We ran r²SCAN+D4 on the (111) face of LaSBr (lanthanum sulfide bromide) (P2₁/c, monoclinic) and found that its surface energy is 0.48 J/m2.
We ran r²SCAN on the (202̄3) MAX-phase GaTi₂N surface and found that its surface energy is 2.10 J/m2.
We ran r²SCAN on the (111) NiAcGe₂ surface (Cmcm, orthorhombic) (spin-restricted) and found that its surface energy is 1.10 J/m2.
When the (110) face of maldonite (BiAu₂) is calculated with GGA-PBE, the surface energy is 0.64 J/m2.
When the (011) Ni₂CaBaSi₂ surface (Pmc2₁, orthorhombic) (spin-restricted) is calculated with r²SCAN, the surface energy is 0.74 J/m2.
When the (001) Au₉Lu₈Na₂ surface (I4/mmm, tetragonal) is calculated with r²SCAN+rVV10, the surface energy is 0.29 J/m2.
When the (0001) Zr₂CsTe₃ surface (P6̄m2, hexagonal) (different surface termination) is calculated with r²SCAN, the surface energy is 0.59 J/m2.
We ran r²SCAN+rVV10 on the (010) TaNa₃I₂F₆ surface (P1̄, triclinic) and found that its surface energy is 0.24 J/m2.
When the (401̄) SnMgI₄ surface (C2/m, monoclinic) is calculated with vdW-DF-cx, the surface energy is 0.19 J/m2.
We ran GGA-PBE on the (111) L12 Ni₃Ti surface (spin-restricted) and found that its surface energy is 2.04 J/m2.
When the (0001) multilayer Ti₂CO₂ MXene surface is calculated with r²SCAN+rVV10, the surface energy is 0.22 J/m2.
We ran r²SCAN on the (11-20) surface of TiCuSn (P63mc) and found that its surface energy is 1.39 J/m2.
We ran r²SCAN on the (0001) Cd₂Pd₁₁Ba₂Ra₂ surface (R3̄m, rhombohedral) and found that its surface energy is 0.25 J/m2.
We ran r²SCAN on the (010) YCaGe₃ surface (Cmcm, orthorhombic) and found that its surface energy is 0.54 J/m2.
We ran GGA-PBE on the (101̄1) δ′-niobium nitride surface (P6₃/mmc, hexagonal) and found that its surface energy is 2.12 J/m2.
We ran r²SCAN on the (010) In₄NiK surface (Cmcm, orthorhombic) (spin-restricted) and found that its surface energy is 0.52 J/m2.
We ran r²SCAN+rVV10 on the (001) RuSrP surface (P4/nmm, tetragonal) and found that its surface energy is 0.49 J/m2.
We ran GGA-PBE on the (100) Bi₃La₂Ba₂ surface (I2₁3, cubic) and found that its surface energy is 0.53 J/m2.
We ran r²SCAN+rVV10 on the (001) surface of BaScSi (P4/nmm) and found that its surface energy is 0.44 J/m2.
When the (001) surface of LiMgHf2Si2 (P-4m2) is calculated with GGA-PBE, the surface energy is 1.09 J/m2.
We ran r²SCAN on the (213̄0) face of Sc₂O₂S (scandium oxysulfide) (P6₃/mmc, hexagonal) and found that its surface energy is 1.14 J/m2.
When the (001) Rh₂CsP₂ surface (I4/mmm, tetragonal) is calculated with r²SCAN+rVV10, the surface energy is 0.50 J/m2.
When the (10-17) surface of Ba3Y4O9 (R3) is calculated with r²SCAN, the surface energy is 1.07 J/m2.
We ran r²SCAN on the (100) surface of Ca2AcCu2Si2 (C2/m) and found that its surface energy is 0.54 J/m2.
When the (110) rutile ruthenium dioxide surface is calculated with GGA-PBE, the surface energy is 1.10 J/m2.
When the (111) AuAcH₂ surface (Fm3̄m, cubic) is calculated with r²SCAN+rVV10, the surface energy is 0.82 J/m2.
When the (111) half-Heusler AlLiSi surface is calculated with r²SCAN+rVV10 (remark: may be polar), the surface energy is 1.14 J/m2.
We ran r²SCAN+rVV10 on the (102) CuRaN surface (P4/mmm, tetragonal) and found that its surface energy is 0.65 J/m2.
When the (011̄5) Hf₄CS surface (R3m, rhombohedral) is calculated with r²SCAN, the surface energy is 2.06 J/m2.
When the (201) CdPt₂La₂ surface (P4/mbm, tetragonal) is calculated with GGA-PBE, the surface energy is 0.80 J/m2.
When the (331) face of GaAs (gallium arsenide) is calculated with r²SCAN+rVV10 (remark: may be polar), the surface energy is 1.12 J/m2. In the lab, GaAs (zinc-blende, F-43m) shows a surface energy of 0.86 J/m² ((110) face).
When the (111) Nb₃CaO₃ surface (Pm3̄m, cubic) is calculated with r²SCAN, the surface energy is 0.87 J/m2.